{"formula": "2H-AlN", "case": "Ti–Si defect pair (TiAl–SiAl), charge +1, spin 1/2, about C1 symmetry, nucleus: Al with 4 N at 1.88 to 1.89 Å, 3.14 Å from the atom with the most spin", "xc": "r²SCAN on HSE06 geometries", "remark": "the isotropic part lacks core polarization", "isotropic ²⁷Al hyperfine coupling a [MHz]": 10.8, "axial ²⁷Al hyperfine coupling b (A∥ = a + 2b) [MHz]": 0.86}
{"formula": "alpha-Al2O3", "case": "O–Ge defect pair (O_i–Ge_Al), charge 0, spin 1/2, about C1 symmetry, nucleus: Al with 7 O at 1.85 to 2.15 Å, 1.87 Å from the atom with the most spin", "xc": "r²SCAN on HSE06 geometries", "remark": "this charge is never the stable one; the isotropic part lacks core polarization", "isotropic ²⁷Al hyperfine coupling a [MHz]": -25.2, "axial ²⁷Al hyperfine coupling b (A∥ = a + 2b) [MHz]": 0.86}